Computed values

## Cs2MnSe3 (Cmcm)
r2SCAN + SOC results
MCA constant: 0.20 MJ/m³
magneto-crystalline anisotropy energy E_MCA: 0.24 meV per magnetic atom

## YFeRh4Ga2 (P4/mmm)
r2SCAN + SOC results
MCA constant: -0.54 MJ/m³
magneto-crystalline anisotropy energy E_MCA: -0.40 meV per magnetic atom

## NbCo2Ru (P4/mmm)
r2SCAN + SOC results
MCA constant: 0.18 MJ/m³
magneto-crystalline anisotropy energy E_MCA: 0.029 meV per magnetic atom

## VCo2Ir (P4/mmm)
r2SCAN + SOC results
MCA constant: 0.12 MJ/m³
magneto-crystalline anisotropy energy E_MCA: 0.012 meV per magnetic atom

## Co3Ge (Cmcm)
r2SCAN + SOC results
MCA constant: 0.45 MJ/m³
magneto-crystalline anisotropy energy E_MCA: 0.042 meV per magnetic atom
magnetic anisotropy field HK: 1.0 T
magnetic hardness parameter: 0.69
theoretical limit of the magnetic energy product (BH)_max: 236 kJ/m³

## YMn2Ga4 (I4/mmm)
r2SCAN + SOC results
MCA constant: 0.17 MJ/m³
magneto-crystalline anisotropy energy E_MCA: 0.063 meV per magnetic atom

## CrFe7 (I4/mmm)
r2SCAN + SOC results
MCA constant: -0.18 MJ/m³
magneto-crystalline anisotropy energy E_MCA: -0.013 meV per magnetic atom

## Cr2Zn9Ga3 (P-3m1)
r2SCAN + SOC results
MCA constant: 0.15 MJ/m³
magneto-crystalline anisotropy energy E_MCA: 0.10 meV per magnetic atom